With PBE, we obtain for the (110) surface of clausthalite (PbSe) (19.8 Å film) an average nearest-neighbor distance of 2.984 Å, a film thickness (nucleus to nucleus) of 17.50 Å and a shortest interatomic distance d_min of 2.905 Å.